| formula | symmetry | theory | remark | net magnetic moment [μB per atom] |
|---|---|---|---|---|
| KSc8B12 | Pmma | r²SCAN+rVV10 | - | 0.0 |
| IrSrBa | P2₁/m, monoclinic | vdW-DF-cx | - | 0.0 |
| TiO₂ | P2₁/m, monoclinic | r2SCAN | - | 0.0 |
| Nb2ReRuAu2 | Pmma | PBEsol | - | 0.0 |
| Pb₂₁CoV₇O₅₆P₆ | R3, rhombohedral | r²SCAN+rVV10 | - | 0.0 |
| MnKTe₂ | I4̄m2, tetragonal | r2SCAN | - | 1.0 |
| SnCa₈N₂ | Immm, orthorhombic | r²SCAN+rVV10 | - | 0.0 |
| HgCuTeI | Pna2₁, orthorhombic | r²SCAN+rVV10 | - | 0.0 |
| Dy₃SbO₆ | I2₁3, cubic | r2SCAN | 4f moments left out | 0.0 |
| GaHf₃Ge₄Te | I4̄m2, tetragonal | r²SCAN+rVV10 | - | 0.0 |
| Pd₁₀NiBi₅Te₇ | P3m1, trigonal | r2SCAN | - | 0.0 |
| Tl2Ti4O9 | C2/m | r²SCAN+rVV10 | - | 0.0 |